First-principles data

We ran r2SCAN meta-GGA on Vac_Mo[0] (site 6 of 6) in Mo14 Nb1 Ti1 [Cmmm, No. 65] (pure-element reservoirs, 32-atom supercell) and found that its defect formation energy is 3.4 eV.

When Vac_Se[0] in Mg1 Se4 Zn3 [P4̄3m, No. 215] (pure-element reservoirs, 32-atom supercell) is calculated with DFT-LDA (remark: doubtful: it includes the strain energy of another functional's geometry), the defect formation energy is 4.3 eV.

When Vac_N[0] (site 1 of 5) in Ga5 In1 N5 Sb1 [P3m1, No. 156] (pure-element reservoirs, 36-atom supercell) is calculated with r²SCAN-L (remark: doubtful: it includes the strain energy of another functional's geometry), the defect formation energy is 2.5 eV.

We ran rSCAN on Fᵢ[0] in Al1 As5 Ga5 Sb1 [Pm, No. 6] (pure-element reservoirs, 24-atom supercell) (remark: doubtful: it includes the strain energy of another functional's geometry) and found that its defect formation energy is -2.6 eV.

When Liᵢ[0] in B-type lutetium oxide (Lu-rich case, periodic cell with 30 atoms) is calculated with r²SCAN+SOC (remark: doubtful: it includes the strain energy of another functional's geometry), the defect formation energy is 2.3 eV.

When Va_Nb[0] (site 3 of 3) in C6 Nb3 V2 W1 [Pm, No. 6] (pure-element reservoirs, 24-atom supercell) is calculated with GGA-PBEsol, the defect formation energy is 4.6 eV.

When Vac_Ir[0] in Ir1 Ni3 Si4 [R3, No. 146] (pure-element reservoirs, 32-atom supercell) is calculated with AM05 (remark: doubtful: it includes the strain energy of another functional's geometry), the defect formation energy is 2.2 eV.

We ran HSE06 hybrid DFT on Vac_Se[0] (next to 3 Cr) in Cr3 Ga1 Hf1 Se8 [R3m, No. 160] (pure-element reservoirs, 26-atom supercell) (remark: doubtful: it includes the strain energy of another functional's geometry) and found that its defect formation energy is 2.0 eV.

When Vac_Al[0] (site 3 of 3) in Al6 Ga2 Sr1 [P4/mmm, No. 123] (pure-element reservoirs, 36-atom supercell) is calculated with PET-OMat-S (machine-learned potential), the defect formation energy is 0.7 eV.

We ran HSE06 hybrid DFT on Vac_Ni[0] in Ba2 Ni1 O4 [I4/mmm, No. 139] (pure-element reservoirs, 35-atom supercell) (remark: doubtful: it includes the strain energy of another functional's geometry) and found that its defect formation energy is 4.0 eV.

When a neutral H interstitial in LiSrCrF6 [P312] (27-atom cell, from the pure elements) is calculated with SCAN+rVV10 (remark: doubtful: it includes the strain energy of another functional's geometry), the defect formation energy is 2.4 eV.

We ran DFT-LDA on W_Na[0] (site 3 of 3) in F3 Na3 O3 W1 [R3, No. 146] (pure-element reservoirs, 30-atom supercell) (remark: doubtful: it includes the strain energy of another functional's geometry) and found that its defect formation energy is 5.7 eV.

We ran r²SCAN+SOC on Vac_Te[0] (site 3 of 3) in Hf5 Se7 Te3 [P3m1, No. 156] (pure-element reservoirs, 45-atom supercell) (remark: doubtful: it includes the strain energy of another functional's geometry) and found that its defect formation energy is 2.8 eV.

We ran r²SCAN+SOC on Cuᵢ[0] in Cu1 Sb1 Ti1 [I4/mmm, No. 139] (pure-element reservoirs, 30-atom supercell) (remark: doubtful: it includes the strain energy of another functional's geometry) and found that its defect formation energy is 1.4 eV.

We ran HSE06 hybrid DFT on Ni_Ge[0] in Ge1 La1 N1 Ni1 [P4/nmm, No. 129] (pure-element reservoirs, 32-atom supercell) (remark: doubtful: it includes the strain energy of another functional's geometry) and found that its defect formation energy is 1.7 eV.

When Vac_Al[0] (site 3 of 3) in Ag3 Al4 Mg1 Sr2 [P4̄m2, No. 115] (pure-element reservoirs, 30-atom supercell) is calculated with GGA-PBEsol, the defect formation energy is 0.3 eV.